Formula  Space group  Functional  Result
pekovite (SrSi2B2O8)  -  DFT-r2SCAN  hole effective mass along the b axis 10 m_e; m_h* along a 19 m_e
matlockite-type SrBrF  -  DFT-r2SCAN  valence-band hole effective mass within the ab plane 3.9 m_e; hole effective mass along c 12 m_e
Ba2MgO2Cl2  I4/mmm  DFT-r2SCAN  valence-band hole effective mass within the ab plane 1.6 m_e
Cs2LiCuH4  Fddd, orthorhombic  DFT-r2SCAN  m_h* along a 0.86 m_e; hole effective mass along the b axis 2.3 m_e; hole effective mass along c 6.2 m_e
NaLi2RuH5  Immm, orthorhombic  DFT-r2SCAN  m_h* along a 1.1 m_e
fresnoite-type K2V3O8  -  r2SCAN+U  valence-band hole effective mass within the ab plane 4.8 m_e
antiperovskite Ca3PN  Pnma, orthorhombic  DFT-r2SCAN  hole effective mass along the b axis 0.79 m_e; m_h* along a 0.83 m_e; hole effective mass along c 0.97 m_e
Ca2WO5  C2, monoclinic  DFT-r2SCAN  m* of holes at 8° from the c-axis 1.2 m_e; hole effective mass at 8° from the normal to the bc plane 5.0 m_e; hole effective mass along the b axis 17 m_e